[DFT (r2SCAN)] bcc Mo Σ13 (510)[001] symmetric tilt grain boundary containing Mg, replacing molybdenum 3.5 Å from the grain-boundary plane, one solute atom for every 0.76 nm² (remark: this method missed its lab check): segregation energy from a substitutional site in bulk Mo (negative if bound) = 0.06 eV